Simulation summary

Hf2Ge [I4/mcm, #140], Ni(Ge) center, site fraction 1/8
functional: r2SCAN+rVV10
DOS near E_F (about ±0.4 eV): 0.614 states/eV per atom

RuPb2 [P4/mmm]
functional: DFT-PBEsol
DOS near E_F (about ±0.4 eV): 0.990 states/eV per atom

Y6PdBi2(10-10) [P-62m, #189], 21.7 Å thick film
functional: DFT-r2SCAN
surface energy per unit area: 0.8 J/m²

lead(II) oxide [Pnma, #62], two-dimensional structure, 1L
functional: rev-vdW-DF2
calculated bandgap: 2.3 eV
expt.: bulk PbO (α-PbO litharge, tetragonal, P4/nmm): band gap 1.92 eV

Al3GaS4Se2 [Cm, #8]
functional: DFT-HSE06
remark: doubtful: it includes the strain energy of another functional's geometry
energy relative to the composition-weighted average of Ga2S2Se and Al2S2Se in their I41md forms: 0.931 meV per atom

MoCoNi2 [I4/mmm, #139], v(Co) (q = 0) center, 36-atom supercell
functional: r2SCAN+rVV10
DOS near E_F (about ±0.4 eV): 0.989 states/eV per atom

Y2ScTe2 [P4/mbm], Ti substituting for Y, 1 in 12
functional: r2SCAN+SOC
DOS near E_F (about ±0.4 eV): 0.868 states/eV per atom

Sr2Pd3CuZn4 [P-4m2], Al substituting for Zn (site 1 of 3), 12.5% Al
functional: DFT-HSE06
DOS near E_F (about ±0.4 eV): 0.368 states/eV per atom